First-principles data

At the HSE06 on r²SCAN geometries level, an O atom (neighbours Zn at 1.89 Å (which has 4 O), Ga at 1.97 Å (6 O), In at 2.19 Å (6 O), In at 2.34 Å (7 O); 2.52 Å from the defect) at interstitial H (charge 0; as H on metal; nearest metals Zn at 1.8 Å, Zn at 2.3 Å, In at 3.2 Å, Ga at 3.2 Å and In at 3.3 Å) in a-InGaZnO4 (remark: a learned potential made the glass; the structure isn't a minimum in HSE06; this form is never the stable one in HSE06) shows a ¹⁷O isotropic hyperfine coupling constant of -29.5 MHz, a smallest-magnitude principal component of the oxygen-17 hyperfine interaction of -10.9 MHz, an oxygen-17 principal hyperfine parameter A of intermediate magnitude of -11.1 MHz and a principal ¹⁷O hyperfine coupling constant of largest magnitude of -66.5 MHz.